Simulation summary

(100)-oriented orthorhombic Hf$_{0.5}$Zr$_{0.5}$O$_{2}$ on amorphous SiO$_{2}$, Zr atom (bonded to 1 H at 1.88 Å and 8 O at 2.11 to 2.62 Å; bonded to the added H; 4.0 Å into the orthorhombic Hf0.5Zr0.5O2 from the interface) at interstitial H (charge -1; 4.2 Å into the orthorhombic Hf0.5Zr0.5O2 from the interface) in a stack by PBEsol ΔSCF on HSE06 geometries (remark: atoms' shifts narrowly missed their lab check; one small model of the interface; the alloy is an ordered stand-in) -> XPS binding-energy shift of Zr 3d from the same atom's defect-free value -0.53 eV, Zr 3d core-level shift in the initial-state approximation, with respect to the same atom in the absence of the defect -0.32 eV, final-state contribution to the Zr 3d core-level shift relative to the same atom without the defect -0.21 eV
Pd2Si in P-62m, free-standing 0.96 nm diameter [2-1-10] nanowire, 33 atoms per repeat, as Pd22Si11 by r2SCAN (remark: partly reconstructed from the ideal cut) -> average relaxation-induced bond strain with respect to the ideal as-cut geometry -1.6 %, largest center-to-center distance between atoms across the nanowire 8.4 Å
α-cristobalite SiO2(101) with 4.9 single silanols per nm², reaction O-H* + O-WF5* → (O)2WF4* + HF (later ligand exchange; following O-H* + WF6 → O-WF5* + HF; the grafted W is bonded to one O of the surface), 1.63 nm² cell by transition-state theory on r2SCAN+rVV10 (remark: this method missed its lab check on barriers) -> log₁₀ of the first-order rate constant for barrier crossing at 100 °C, in s⁻¹ -4.6, log₁₀ of the first-order rate constant for barrier crossing at 200 °C, in s⁻¹ -1.2, log₁₀ of the first-order rate constant for barrier crossing at 300 °C, in s⁻¹ 1.0, log₁₀ of the first-order rate constant for barrier crossing at 400 °C, in s⁻¹ 2.5
H interstitial in amorphous In-W-O (In:W = 14:1), sample #5, 156 atoms by HISS (remark: a learned potential made the glass; the activation energy is too high, to judge by measurements on In-Ga-Zn oxides) -> long-range migration enthalpy E$_{m}$ from the ground-state site, q = +1 1.45 eV
rutile GeO$_{2}$ in P4$_{2}$/mnm, pair made of a Ge vacancy and H in an interstitial position, charge -3, Cs symmetry, local vibrational mode: the highest of 2, mainly a stretch of O-H by r2SCAN -> change in harmonic wavenumber upon deuteration at the defect's H site -915.6 cm⁻¹, harmonic isotopic frequency ratio ω_H/ω$_{D}$ (D substituted for the H atom of the defect) 1.373, harmonic isotopic shift on replacing ¹⁶O with ¹⁸O at a site 0.99 Å from the defect's H -11.1 cm⁻¹
surface reaction CH$_{3}$CH$_{2}$I* → CH$_{2}$CH$_{2}$I* + H* on the (111) face of iridium at an initial methylcyclopentadienyl (MeCp) coverage of 1.9 nm⁻², surface cell area 1.61 nm² by RPBE//rev-vdW-DF2 (remark: further bonds break past the saddle; the reactant is unbound in this method, so this means little) -> reaction barrier measured from the adsorbed reactant 0.62 eV
reaction Al(iPr-amd)I* → AlI* + iPr-amd* on Al-terminated Ni2Al3(10-11), iPr-amd: N,N'-diisopropylacetamidinate by r2SCAN+rVV10//rev-vdW-DF2 (remark: this method puts whole depositions too far uphill) -> energy of reaction with all species adsorbed separately -0.16 eV
Re in P6$_{3}$/mmc, pure shear stress on the (10$\bar{1}$0) plane in the [$\bar{1}$2$\bar{1}$0] direction by r2SCAN (remark: in r2SCAN the structure is unstable, or nearly so, even before it's strained) -> strain energy at 1.4% shear strain 1.5 meV per atom, strain energy at 3.5% shear strain 9.6 meV per atom, strain energy at 7% shear strain 37.0 meV per atom, strain energy at 10.5% shear strain 73.7 meV per atom, strain energy at 12.2% shear strain 94.2 meV per atom, strain energy at 14% shear strain 116.1 meV per atom